We ran PET-OMat-S+D3(BJ) (machine-learned potential) on Na2CdCl2Br2 [I4/mmm] (remark: without LO-TO splitting) and found that its highest zone-center phonon is 272 cm⁻¹.
When SnGeO4 [I-4m2] (at 5 GPa) is calculated with DFT-PBEsol, the volume is 12 Å³ per atom.
We ran hybrid DFT (HSE06) on BaCuIrZn [R3m] and found that its density of states within about 0.2 eV of the Fermi level is 0.383 states/eV per atom and its mean Fermi velocity is 5.752 10⁵ m/s.
When Ga<sub>2</sub>Pd<sub>2</sub>YZn [P-3m1] is calculated with DFT-PBEsol, the formation energy is -0.7 eV per atom.